First-principles data

At the rev-vdW-DF2 level, PtCl adsorbed on Si-terminated PtSi(011) (axes b < a < c) shows a d(Pt_ads–Si_surf), shortest of 2.30 Å, a minimum Pt-Pt bond length between adsorbate and surface of 2.85 Å and a Pt–Cl bond length in the adsorbate of 2.24 Å.